At the DFT-r2SCAN level, cubic RuAl (ruthenium aluminide) (Pm-3m, no. 221) ((110)[001] shear with a fixed superimposed hydrostatic pressure of 8 GPa, other stresses relaxed to their hydrostatic values, stress and strain in excess of the hydrostatic preload) (remark: run without spin, though a magnetic state lies lower at the highest stress) shows a distance between the Ru-Al neighbours that the load stretches most (at 0% shear strain) of 2.553 Å, a distance between the Ru-Al neighbours that the load stretches most (at 1.4% shear strain) of 2.570 Å, a distance between the Ru-Al neighbours that the load stretches most (at 3.5% shear strain) of 2.598 Å, a distance between the Ru-Al neighbours that the load stretches most (at 7% shear strain) of 2.649 Å, a distance between the Ru-Al neighbours that the load stretches most (at 10.5% shear strain) of 2.706 Å and a distance between the Ru-Al neighbours that the load stretches most (at 14% shear strain) of 2.766 Å.